Calculated properties

When the (100) facet of RbGdTe4 (No. 125) (13.5 Å film) is calculated with r2SCAN, the magnetic moment is 1.17 μB/atom.

When a (10-10) film of PbSnS2 (about 8 Å thick ({211} on the underlying cubic axes), with Hg for the outermost Pb) is calculated with N12-SX, the ionization potential is 4.67 eV.